DFT results

| compound | space group | theory | computed energy band gap [eV] |
|---|---|---|---|
| HfTiZrPd | P4mm, no. 99 | HSE06 | 0.00 |